Ga$_{4}$SrY (I$\bar{4}$m2, #119), (100) face, 4.2 Å thick layer
functional: DFT-r2SCAN
surface energy: 1.04 J/m2